Simulation summary

SnHf2SiO8 (Cmm2) was studied in WC, where its calculated direct gap Eg,dir equals 2.760 eV.
Ga3AlP2Sb2 (R3m) (+2.4% uniaxial strain along [11-20], other dimensions held) was studied in GGA-PBEsol (remark: without LO-TO splitting), where its highest optical phonon frequency at Γ equals 419 cm-1.
Ga2Cu2ZrLu (P-6m2) was studied in PET-MAD-S 1.6 (machine-learned potential), where its elastic stiffness coefficient c44 equals 63.68 GPa, its Poisson's ratio (Voigt–Reuss–Hill average) equals 0.265, its speed of sound (longitudinal, polycrystalline) equals 4.483 km s⁻¹, its aggregate shear-wave velocity VS equals 2.534 km s⁻¹ and its ΘD (elastic) equals 324.9 K.
Within Stillinger-Weber (force field), beta-HgS (ε_[001] = -1%, uniaxial) is found to have a strain energy Es of 0.392 meV atom⁻¹ and a uniaxial stress (tension positive) of -0.496 GPa.
Within rSCAN, AlBAsSb (Pmm2) (+4.5% uniaxial strain along [001], other dimensions held) is found to have a D(E) averaged from about 0.2 eV below to about 0.2 eV above EF of 0.062 states/eV per atom.
AgCuGa2SeSTe2 (P1) was studied in HISS, where its mean atomic volume equals 25.1 Å³/atom.
Within GGA-PBEsol, KRbFrH3 (C2/m) is found to have an incompressibility of 12 GPa.
Hg3CdTe2Se2 (C2) was studied in HISS, where its directional harmonic mean hole mass ⟨1/mh*⟩⁻¹ equals 0.115 m0 and its E_mix (ref. CdHg3Se4 and CdHg3Te4, both I-42m) equals 7.912 meV atom⁻¹.
InSc2Y3N6 (P2/m) was studied in PET-MAD-S 1.6 (machine-learned potential), where its mean atomic volume equals 13.4 Å³/atom.
Ag2MgGeS4 (P-42m) was studied in r²SCAN, where its lowest ω_opt(Γ) (< 0 if imaginary) equals 33.73 cm-1, its lattice thermal conductivity (κxx + κyy + κzz)/3 at 300 K equals 1.247 W/mK, its lattice thermal conductivity perpendicular to the c axis at 300 K equals 1.438 W/mK and its isotopically pure lattice thermal conductivity κ_pure at 300 K, averaged over x, y and z equals 1.255 W/mK.
LuSc2S4 (C2/m) was studied in r2SCAN+SOC (remark: doubtful: it includes the strain energy of another functional's geometry), where its E_mix (ref. Sc3S4 and Lu3S4, both C2/m) equals -1.976 meV atom⁻¹.
Within HISS, AlPtTa (F-43m) is found to have a mean atomic volume of 18.1 Å³/atom.
Ba6S5Te (C2/m) (+2.25% shear strain between [001] and [010]) was studied in PET-MAD-S 1.6 (machine-learned potential), where its strain energy Es equals 1.262 meV atom⁻¹ and its shearing stress (τ) equals 0.533 GPa.
Within r2SCANh, GaAlIn2S2Se2 (Pm) is found to have a calculated bandgap energy of 2.09 eV.
In7P2As3Sb2 (R3m) was studied in GGA-PBEsol, where its elastic stiffness coefficient c44 equals 21.86 GPa, its Poisson's ratio (Voigt–Reuss–Hill average) equals 0.304, its calculated Vickers hardness (empirical relation) equals 3.621 GPa, its speed of sound (longitudinal, polycrystalline) equals 3.960 km s⁻¹, its aggregate shear-wave velocity VS equals 2.101 km s⁻¹ and its ΘD (elastic) equals 227.2 K.
Within SCAN+rVV10, ZnMg3Si2O8 (P-3m1) (remark: doubtful) is found to have a directional harmonic mean hole mass ⟨1/mh*⟩⁻¹ of 1.942 m0.